Simulation summary

Within DFT (r2SCAN), rhombohedral La4ZrSi2O12 in No. 148 (-2.4% biaxial strain in the (0001) plane) is found to have a strain normal to the (0001) plane of 1.910 %.
Within DFT (PBE), trigonal Mn3Ni6InGa2 in No. 164 (+1.2% biaxial strain in the (0001) plane) is found to have a strain normal to the (0001) plane of -0.793 %.
Within DFT (PBEsol), rhombohedral InAlPAs in No. 160 (-0.5% biaxial strain in the (0001) plane) is found to have a strain normal to the (0001) plane of 0.291 %.
rhombohedral Li2TaNbO6 in No. 148 (-2% biaxial strain in the (0001) plane) was studied in DFT (PBEsol), where its strain normal to the (0001) plane equals 1.482 %.
rhombohedral MgZnSn2O6 in No. 146 (+2.4% biaxial strain in the (0001) plane) was studied in DFT (PBEsol), where its strain normal to the (0001) plane equals -1.903 %.
rhombohedral Mg4Zn3O7 in No. 166 (+1.2% biaxial strain in the (0001) plane) was studied in DFT (r2SCAN), where its strain normal to the (0001) plane equals -0.644 %.
trigonal In3GaTe2Se2 in No. 156 (+1.6% biaxial strain in the (0001) plane) was studied in r²SCAN+D3(BJ), where its strain normal to the (0001) plane equals -1.024 %.
Within DFT (r2SCAN), rhombohedral CdZn6Se3Te4 in No. 160 (+1% biaxial strain in the (0001) plane) is found to have a strain normal to the (0001) plane of -0.603 %.